First-principles data

Formula & Symmetry & Case & Functional & Remark & Result & measured \\
\hline
Ti2VGe6 & C222 & - & PET-MAD-S 1.6 (machine-learned potential) & - & lowest optical phonon at the zone centre (negative if imaginary) 107.0 cm⁻¹ & - \\
4H-SiC & - & - & GGA-PBEsol & - & lowest optical phonon at the zone centre (negative if imaginary) 188.7 cm⁻¹; mean lattice thermal conductivity at 300 K 417.2 W/(m K); lattice thermal conductivity across the c axis at 300 K 446.4 W/(m K); lattice thermal conductivity along the c axis at 300 K 358.9 W/(m K); mean lattice thermal conductivity at 300 K with a single isotope of each element 470.6 W/(m K) & thermal conductivity 4.9 W/(cm K) (4H, 298 K, high purity), thermal conductivity 4.8 W/(cm K), or 480 W/(m K) (4H, single crystal, 5e+15 carriers per cm³, in the basal plane, 298 K, n-type, steady-state temperature difference), thermal conductivity 324 W/(m K) (4H, single crystal, along c, 300 K, semi-insulating) \\
WF$_5$ & No. 15 & +2.4% biaxial strain in the (001) plane & rVV10 & - & lowest optical phonon at the zone centre (negative if imaginary) 61.85 cm⁻¹ & - \\
Ir$_3$Zn & No. 187 & on the lattice of Co3Zn & MACE-MPA-0 (machine-learned potential) & - & lowest optical phonon at the zone centre (negative if imaginary) 100.8 cm⁻¹ & - \\
CsAgSe & P4/nmm & - & SG4 & - & lowest optical phonon at the zone centre (negative if imaginary) 28.98 cm⁻¹ & - \\
alpha-Zn$_2$V$_2$O$_7$ & No. 15 & - & r²SCAN & - & lowest optical phonon at the zone centre (negative if imaginary) 73.58 cm⁻¹; mean electronic relative permittivity 4.148; long-wavelength refractive index (mean over directions) 2.037 & - \\
CdY$_2$Ag & No. 123 & +1.2% biaxial strain in the (001) plane & GGA-PBEsol & doubtful: differences from other cells or methods may come from unequal k-meshes, smearings or other settings & lowest optical phonon at the zone centre (negative if imaginary) 76.40 cm⁻¹ & - \\
ZrMoZn$_4$ & No. 216 & +1% biaxial strain in the (111) plane, other dimensions held & HSE & - & lowest optical phonon at the zone centre (negative if imaginary) 90.04 cm⁻¹ & - \\
InCl$_2$Br & No. 12 & - & rVV10 & - & lowest optical phonon at the zone centre (negative if imaginary) 52.67 cm⁻¹ & - \\
ordered Cd$_{0.25}$Hg$_{0.25}$Zn$_{0.5}$Se & No. 8 & -2% uniaxial strain along [100] & r²SCAN & - & lowest optical phonon at the zone centre (negative if imaginary) 23.23 cm⁻¹ & - \\
ZrSe$_2$ & No. 160 & - & GFN1-xTB (tight binding) & doubtful: it relaxed to a cell whose proportions differ from the given one's by over 8% & lowest optical phonon at the zone centre (negative if imaginary) 83.32 cm⁻¹ & - \\
Ni$_5$Al & No. 65 & - & EAM (force field) & - & lowest optical phonon at the zone centre (negative if imaginary) 165.0 cm⁻¹ & - \\
Na2GaI3 & Immm & - & r²SCAN & - & lowest optical phonon at the zone centre (negative if imaginary) 36.28 cm⁻¹; mean electronic relative permittivity 4.375; long-wavelength refractive index (mean over directions) 2.092 & - \\
irarsite (IrAsS) & No. 198 & - & GGA-PBEsol & - & lowest optical phonon at the zone centre (negative if imaginary) 127.7 cm⁻¹; mean lattice thermal conductivity at 300 K 39.22 W/(m K); mean lattice thermal conductivity at 300 K with a single isotope of each element 39.70 W/(m K) & - \\
AgYTe2 & R3m & - & GGA-PBEsol & - & lowest optical phonon at the zone centre (negative if imaginary) 20.92 cm⁻¹ & - \\
Cs$_2$KCuF$_6$ & No. 225 & -0.8% biaxial strain in the (111) plane & MACE-MPA-0 (machine-learned potential) & - & lowest optical phonon at the zone centre (negative if imaginary) 56.02 cm⁻¹ & - \\
BaGa2O4 & I41/a & - & HISS+SOC & - & lowest optical phonon at the zone centre (negative if imaginary) -87.53 cm⁻¹ & - \\
ordered Mg$_{0.25}$Hg$_{0.25}$Zn$_{0.25}$Cd$_{0.25}$Te & No. 8 & -1% biaxial strain in the (010) plane & HSE & - & lowest optical phonon at the zone centre (negative if imaginary) 27.06 cm⁻¹ & - \\
B$_2$S$_3$ & No. 36 & -0.5% uniaxial strain along [100] & GGA-PBEsol & - & lowest optical phonon at the zone centre (negative if imaginary) 155.3 cm⁻¹; mean electronic relative permittivity 7.572; long-wavelength refractive index (mean over directions) 2.752 & - \\
ordered ZrS$_{0.5}$Se$_{0.5}$Te & No. 156 & on the lattice of Mo2SSeTe2 & rVV10 & - & lowest optical phonon at the zone centre (negative if imaginary) 30.00 cm⁻¹ & - \\
La$_3$SbTe$_2$ & No. 71 & - & PET-OMAD-S (machine-learned potential) & - & lowest optical phonon at the zone centre (negative if imaginary) 34.09 cm⁻¹ & - \\
ordered PbCdS$_{1.5}$Te$_{0.5}$ & No. 8 & -0.8% uniaxial strain along [010] & GGA-PBEsol & doubtful: this method may have relaxed the cell to another structure than the given one & lowest optical phonon at the zone centre (negative if imaginary) 42.44 cm⁻¹ & - \\
ordered ZnS$_{0.75}$Se$_{0.25}$ & No. 115 & at 16 GPa & CHGNet 0.3.0 (machine-learned potential) & - & lowest optical phonon at the zone centre (negative if imaginary) 60.01 cm⁻¹ & - \\
Nb2VB4 & Immm & - & PET-OMAD-S (machine-learned potential) & - & lowest optical phonon at the zone centre (negative if imaginary) 180.7 cm⁻¹ & - \\
La$_4$Hg$_3$Ga & No. 166 & - & r²SCAN & - & lowest optical phonon at the zone centre (negative if imaginary) 33.03 cm⁻¹ & - \\
LiHgBiF$_6$ & No. 143 & +1% uniaxial strain along [0001], other dimensions held & r²SCAN & - & lowest optical phonon at the zone centre (negative if imaginary) 42.06 cm⁻¹; mean electronic relative permittivity 3.187; long-wavelength refractive index (mean over directions) 1.785; birefringence (extraordinary less ordinary index) 0.038 & - \\
Ta2W2Ti & I4mm & - & GGA-PBEsol & - & lowest optical phonon at the zone centre (negative if imaginary) 74.23 cm⁻¹; resistivity from phonons at 300 K (in the basal plane) 20.49 μΩ cm; resistivity from phonons at 300 K (along c) 40.11 μΩ cm; electron-phonon coupling constant λ 0.931; electrons' mean free path at 300 K 2.978 nm & - \\
PdAuIn$_2$ & No. 123 & at 10 GPa & SevenNet-l3i5 (machine-learned potential) & doubtful: it relaxed to a cell whose proportions differ from the given one's by over 8% & lowest optical phonon at the zone centre (negative if imaginary) 55.45 cm⁻¹ & - \\
PdSn$_2$ & No. 225 & +3% uniaxial strain along [001] & GGA-PBEsol & - & lowest optical phonon at the zone centre (negative if imaginary) 117.2 cm⁻¹ & - \\
K4Na2AsSb & P-6m2 & - & GAM & - & lowest optical phonon at the zone centre (negative if imaginary) 40.36 cm⁻¹ & - \\
CdI2-type HfSe$_2$ & - & -1.6% uniaxial strain along [1-100] & r2SCAN+D3(BJ) & - & lowest optical phonon at the zone centre (negative if imaginary) 103.7 cm⁻¹ & - \\
Ba2Te2SeS & P1 & +2.4% biaxial strain in the (001) plane & HSE & - & lowest optical phonon at the zone centre (negative if imaginary) 31.93 cm⁻¹ & - \\